- HfO₂(001) (monoclinic, fluorinated, bridging F: 7.6 nm⁻²), F atom (in F5Mo; bonded to Mo, and to Hf of the surface) of reacted MoF6 (split into F5Mo (on Hf and O) and F (on Hf)), 0.95 nm⁻² coverage: r2SCAN on r2SCAN+rVV10 geometries (remark: one of several forms of this termination; the surface is metastable, as it has a lower form; other products may be lower) Bader effective charge of fluorine in the ground state -0.68 e, Bader charge on F in the core-hole state, including the charge of the hole 0.00 e, increase in the adsorbate's Bader electron population with the core hole (an overestimate of the charge transfer) 0.20
- α-Al₂O₃, Bi dopant on an Al site, q = +2: DFT-PBEsol on-site IFC of Bi (softest axis) 32.8 eV/Å², intermediate principal on-site spring constant k_mid of bismuth 41.4 eV/Å², on-site force constant of Bi along the stiffest direction 41.4 eV/Å²
- post-reaction complex for the gas-phase ligand metathesis GaH(C₂H₅)₂ + BH₃ → GaH₂(C₂H₅) + BH₂CH₂CH₃, spin-zero state: ωB97M-V//ωB97X-D3(BJ) (remark: not checked against measurements) ΔH(298 K) relative to separated reactants -146.0 kJ/mol
- the aqueous reaction HOCl + Si(OH)2(SiH3)2 → HCl + Si(OH)2(SiH3)(OSiH3), undissociated molecules at 1 mol/L in pure water, no explicit solvent: LC-ωPBE-D3(BJ)/SMD//B3LYP-D4 (remark: checked against only a few measurements) ΔG of reaction (25 °C) -453.5 kJ/mol
- shorted metal-ferroelectric-metal structure of Pca2_1 ZrO₂(001) with Mo(110) as top and bottom electrodes, 8 cation planes thick, bcc Mo strained to fit the film, abrupt single-domain model, polarization counted from cubic fluorite, with 1 O removed for each outermost cation at its top interface, polarized toward the top interface: LDA on r2SCAN+rVV10 geometries (remark: not checked against measurements; a band edge may be pinned at the Fermi level) n-type Schottky barrier shift at the top interface with respect to the stoichiometric case -0.79 eV
- Ga-Zn-O in the amorphous phase (Ga:Zn at. ratio 1:2), O atom (neighbours Ga at 1.82 Å (which has 4 O), Zn at 1.93 Å (4 O), Zn at 2.10 Å (5 O); 2.74 Å from the defect) at interstitial H (charge -1; as H on metal; nearest metals Zn at 1.6 Å, Zn at 1.7 Å, Zn at 2.9 Å, Zn at 3.1 Å and Ga at 3.2 Å): LAK on r2SCAN geometries (remark: such values missed their lab check; a learned potential made the glass; usually not the lowest form at this charge) ¹⁷O quadrupole coupling constant (C_Q) 4.51 MHz, electric field gradient asymmetry parameter 0.40
- reaction Al(CH3)3* → Al(CH3)2* + CH3* on Al-terminated γ-TiAl(110) precovered with 3.7 CH3CH(CH3)O per nm², surface cell area 1.37 nm²: harmonic transition-state theory on rev-vdW-DF2 (remark: this method missed its lab check on clean surfaces' barriers; the layer rearranges into a higher form than its reference, and a lower one may exist; the search may have missed a lower arrangement of the layer; the barrier may be far too high, as the top wasn't joined to the reactant; no saddle, as the path falls straight to the products) log₁₀(k_−1/s⁻¹), reverse step, per site with θ = 1 for each reacting adsorbate, T = 300 °C -0.7, log10 of the reactive uptake coefficient at 300 °C, excluding site blocking by the layer -8.7
- N_O near the a-Al₂O₃/a-InGa₃Zn₂O₈ interface, 1.8 Å deep in the a-Al₂O₃ layer measured from interface 1, bonded to 2 Al and 1 Ga: DFT-HSE06 (remark: one site in one model) net spin moment of the cell at charge -1 0.00 Bohr magnetons, nearest-neighbor distance of the N atom, to Al, charge state -1 1.897 Å, IAO partial charge on N (charge state -1) -1.02 e
- V_O near the interface of m-HfO₂ (001) over amorphous SiO₂, 0.6 Å into the amorphous SiO2 from interface 2, total charge +1, reaction: H in the O vacancy → the vacancy + H on a nearby anion: DFT-r2SCAN (remark: one path at one site in one model; not checked against measurements) forward reaction barrier 2.65 eV
- amorphous In-Ga-Zn-O (In:Ga:Zn = 1:3:6), O atom (bonded to 2 Ga and 1 Zn; 3.20 Å from the defect) at an O vacancy (charge 0; the missing O was bonded to 4 Zn; nearest metals Zn at 1.6 Å, Zn at 1.8 Å, Zn at 1.8 Å, Zn at 2.9 Å and Zn at 3.1 Å): LAK on r2SCAN geometries (remark: such values missed their lab check; a learned potential made the glass) ¹⁷O quadrupole coupling constant (C_Q) 5.49 MHz
- TaCl₅* dissociation into TaCl₄* and Cl* on Si-terminated TaSi₂(10-12) with 17.7 preadsorbed Ta atoms per nm², surface cell area 1.53 nm²: rev-vdW-DF2 (remark: this method missed its lab check on clean surfaces' barriers; the surface itself rearranges; an adsorbed state may be short-lived; it may split as it lands; the layer has a lower arrangement that the search missed) Ea from the adsorbed reactant 0.25 eV
- Ga-Zn-O in the amorphous phase (Ga:Zn at. ratio 1:1), O atom (bonded to 2 Ga and 2 Zn; to 2 Ga and 1 Zn without the defect; 2.91 Å from the defect) at an O vacancy holding two H (charge +2; as one H on metal and a hydroxyl; the missing O was bonded to 2 Ga and 1 Zn; nearest metals Ga at 1.5 Å, Zn at 2.4 Å, Ga at 2.5 Å, Zn at 3.1 Å and Zn at 3.3 Å): HSE06 on r2SCAN geometries (remark: such values missed their lab check; a learned potential made the glass) ¹⁷O quadrupole coupling constant (C_Q) -3.12 MHz
- Er-substituted polar orthorhombic Hf₀.₅Zr₀.₅O₂ with Er on 6.25% of cation sites and 1.56% of the O sites vacant to compensate it, (001) film, in-plane biaxial strain -2%, a single quasi-random Hf₁₅Zr₁₅Er₂O₆₃ configuration, best (lowest) unconstrained path found for reversing P in 32 f.u.: DFT-r2SCAN (remark: not checked against measurements; the path passes a structure below both polar states) ferroelectric switching energy barrier 28.5 meV per formula unit
- amorphous-phase Hf₂Si₂O₅N₂, reaction Hf-O + H2 → Hf-H + H-O of one molecule with one Hf-O bond, breaking one 2.21 Å bond, chosen for its low saddle-point energy, between an attacked Hf with 6 O ligands and a leaving O linking 3 Hf at 99° and 137° to the bond: r2SCAN+rVV10 (remark: a learned potential made the glass; other bonds change too; the attacked bond doesn't fully break) zero-point contribution to the energy of reaction (referenced to the isolated molecule and pristine glass) 0.23 eV
- Co [P6₃/mmc, no. 194], step running along [-12-10] that results from misorientation towards (0001) on the (10-11) surface, vicinal surface: (30-34), unreconstructed, step height: one layer, terrace width: 14.5 Å, terrace termination: short d12, edge termination: lowest PBEsol energy, min. CN: 7 (Co): LDA on rescaled PBEsol geometries (remark: the same calculation in r2SCAN+rVV10 missed its lab check; depends on the convention for the terraces' area, here their perpendicular projection) ledge formation energy per edge repeat unit 289 meV, step energy per unit length 119.1 meV/Å
- gallium arsenide GaAs, Hf dopant on a Ga site, uncharged, spin magnetic moment 1 μB: r2SCAN + T-matrix (remark: not checked against measurements; leaves out scattering by the defect's spin or reorientation; the force constants are rough; sensitive to a small gap between the defect's levels) f_res,min from the phonon scattering phase shifts, sharp or broad resonance 1.5 THz
- aluminum nitride AlN, Al monovacancy paired with an Y dopant on an Al site, charge 0, spin 3/2, about Cs symmetry, nucleus: Al with 4 N at 1.82 to 1.89 Å, 3.19 Å from the atom with the most spin, mean of 2 alike: DFT-HSE06 (remark: the isotropic part lacks core polarization) smallest-magnitude principal component of A(²⁷Al) -8.18 MHz, intermediate-magnitude principal component of A(²⁷Al) -9.12 MHz, largest-magnitude principal value of the ²⁷Al hyperfine tensor -9.53 MHz
- hydroxylated wurtzite ZnO(0001), with 5.6 bridging OH per nm², surface Zn atom (bonded to H and 3 O; 1.4 Å below the adsorbate-free surface's top heavy atom) beside reacted B2H6 (rearranged), coverage 0.92 per nm²: r2SCAN ΔSCF on r2SCAN+rVV10 geometries (remark: its lab check passed, but had no case like this; the slab has an unscreened polarization field; other products may be lower) final-state contribution to the Zn 2p3/2 core-level shift relative to the substrate peak -0.09 eV
- H₂O₂(ad) → 2 OH(ad) on Rh(111) (CO precoverage: 9.9 nm⁻²), surface cell area 1.01 nm²: rev-vdW-DF2 (remark: this method missed its lab check on clean surfaces' barriers; any barrier to entering the layer is left out) apparent activation energy relative to the gas-phase reactant -0.53 eV
- the transition state for diffusion of F into the Al-terminated θ-CuAl2(001) surface, the most weakly bound atom of an adsorbed layer of 9.6 F atoms/nm² (7 per cell), with the others left on the surface, between its most stable site up to 2.15 Å deep and that 2.15 to 5 Å deep: rev-vdW-DF2 (remark: the layer reconstructs the surface, and other reconstructions may be lower; a whole plane shifted sideways, so it may depend on the slab's size; the saddle leads to a state with a displaced host atom) ν⊥(F) (lower of two modes perpendicular to the path, fixed host) 176 cm⁻¹, ν⊥(F) (higher of two modes perpendicular to the path, fixed host) 355 cm⁻¹
- aqueous [RuO₂(C₃H₃O₄)(OH)(H₂O)] complex, trigonal bipyramidal, triplet, ligand bound by 1 carboxyl O, protonated at carboxyl O; ligand, in any protonation state: malonate: B3LYP-D4/C-PCM with no outer waters ruthenium–carboxyl oxygen bond length 1.998 Å, Ru–O bond length for the oxo ligand 1.712 Å, Ru–OH bond length 1.867 Å, Ru–O(water) bond distance 2.125 Å
- zircon-type ZrSiO₄, P dopant on a Si site paired with a La dopant on a Zr site, lowest-energy configuration for each charge state: DFT-HSE06 (remark: not checked against measurements) Ω_rel at q = 0 15.8 Å³, rate of change of formation energy with (001) in-plane biaxial tensile strain at charge 0 -339 meV/%, rate of change of the formation energy with uniaxial-stress tensile strain along [100], q = 0, lowest value over orientations -165 meV/%, rate of change of the formation energy with uniaxial-stress tensile strain along [100], q = 0, highest value over orientations -159 meV/%
- amorphous In-Ga-Zn-O (In:Ga:Zn = 2:1:2), O atom (of a hydroxyl; neighbours Zn at 1.92 Å (which has 4 O), In at 2.46 Å (4 O), In at 2.59 Å (6 O); H at 0.992 Å; 0.99 Å from the defect) at interstitial H (charge -1; as a hydroxyl; nearest metals Zn at 2.5 Å, In at 2.8 Å, In at 3.0 Å, In at 3.1 Å and Zn at 3.2 Å): LAK ΔSCF on r2SCAN geometries (remark: a learned potential made the glass; metals trap two of the electrons, and in HSE06 such forms are almost never as stable as charge +1; without the cell's charged background, about 0.2 eV higher per unit of positive charge) O 1s core-level shift (CLS) from the mean O binding energy in the pristine film 0.48 eV
- gaseous Y(OH)(OiPr)2, name: hydroxodiisopropoxoyttrium: ωB97M-V//ωB97X-D3(BJ) contribution of yttrium 5s atomic orbitals to the molecular orbital holding the excess electron in the relaxed anion 45 %, contribution of yttrium 4d atomic orbitals to the molecular orbital holding the excess electron in the relaxed anion 17 %, fraction of the relaxed anion's excess-electron orbital outside the occupied free-atom shells 35 %, RMS radius of the excess-electron orbital in the relaxed anion 2.9 Å